First-principles data

IrRh3 in Pmmm; SOGGA (remark: doubtful: it includes the strain energy of another functional's geometry); energy of formation -0.01 eV per atom
niobium vanadium sulfide (NbVS5) in P2_1/m, #11; r2SCAN+D3(BJ)-ATM; energy of formation -1.07 eV per atom
ordered BaSi1.25Ge0.75 in R3, #146; r²SCAN; energy of formation -0.48 eV per atom
intermetallic NiCu in C2/m, #12; vdW-DF-cx (remark: doubtful: it includes the strain energy of another functional's geometry); energy of formation 0.04 eV per atom